| compound | system | functional | remark | reactive adsorption energy from the gas (negative if exothermic) [eV] |
|---|---|---|---|---|
| N2H4 on clean Ti(0001) | coverage 0.84 per nm², reacted: split into 2 × NH2 (on Ti), 1 N-N bond opened | rev-vdW-DF2 | the same calculation in r2SCAN+rVV10 missed its lab check; the program warned about an electronic state; other products may be lower | -5.39 |